Simulation summary

compound & functional & remark & segregation energy relative to the most stable site in bulk Ru (negative = favourable) [eV] \\
\hline
Al diffusion along the Σ13 (31-40)[0001] symmetric tilt grain boundary in hcp Ru & RPBE & the same calculation in r2SCAN missed its lab check & -0.69 \\